When Sn2MoHfS8 (C2/m) (under an applied pressure of 0.5 GPa) is calculated with DFT (r2SCAN), the min. optical phonon freq. at Γ (imag. as negative) is -78.59 cm^-1.
When AlAgMg4 (I422) is calculated with BEEF-vdW, the calculated bandgap energy is 0.0 eV.
When GaIr2Hf (Fmmm) is calculated with OFR2, the calculated bandgap energy is 0.0 eV.
We ran DFT (PBEsol) on PtAu (P63/mmc) and found that its ab-plane electron-phonon resistivity at 300 K is 5.591 μΩ cm, its phonon-limited resistivity along the c axis at 300 K is 5.939 μΩ cm, its electron-phonon coupling strength λ is 0.226 and its average distance an electron travels between collisions at 300 K is 16.69 nm. When Au0.5Pt0.5 (alloy) is measured, the resistivity is 43.5 μΩ cm (quenched single-phase solid solution, approximate maximum near 50% Au).